Simulation summary

[a mean-field microkinetic model on rev-vdW-DF2 (worse than guessing on published processes)] thermally activated atomic layer deposition of TiSi2 on (111)-oriented, silicon-terminated C54-TiSi2 via consecutive Ti(C6H6)2, SiH4 and H2 exposures, doses: 10 Pa for 2 s then 100 Pa for 10 s then 100 Pa for 10 s, with 5 s purges (remark: this model missed its lab check; the model has no sink for the precursor's carbon, so any that stays limits growth; saturation is unsure, as dense layers rebuild the surface; no growth of TiSi2, with solid SiC favoured; that may be false, as this functional puts deposition too far uphill; the lack of growth may be false, as a ligand can't leave in the model): net Si atom uptake per ALD cycle at 100 °C = 0.00 atoms/nm², net Ti atom uptake per ALD cycle at 100 °C = 0.00 atoms/nm²